compound, space group, system, method, E_f [eV/atom], observed
Tl2Ba2Ca3Cu4O12, I4/mmm, -, r²SCAN, -1.8, -
chalcopyrite MgGeAs2, -, -, r2SCANh, -0.4, -
La2Au5Ge3, Ibam, -, r²SCAN, -0.6, -
LaAuO, P4/nmm, -, r2SCAN+rVV10, -2.4, -
VCo2Ga4, R-3m, -, r²SCAN, -0.2, -
K3AuSi4, Pmmn, -, r²SCAN, -0.2, -
ordered Mg0.75Zn0.25Se, P-43m, -, HSE, -1.3, -
Y2WO6, P212121, -, r²SCAN, -3.3, Y2WO6 (P2/c): formation enthalpy -2929 kJ/mol
CrNb8Mo3O32, P1, -, r²SCAN, -2.5, -
Sc2NS, R-3m, -, r²SCAN, -2.1, -
IrO2, Pa-3, -, r2SCAN+rVV10, -0.9, "IrO2 (P42/mnm): formation enthalpy -241.5 kJ/mol, or -0.8343 eV/atom (298 K)"
Mg4NiRh3, R-3m, -, r²SCAN, -0.4, -
CaCu2Sn2, P4/nmm, -, r²SCAN, -0.3, -
PrHI2, R3m, -, r²SCAN, -1.4, -
Ti5Mn4Ag, P4/mmm, no spin, r²SCAN, -0.1, -
KAu3In4, P4/mmm, -, r²SCAN, -0.3, -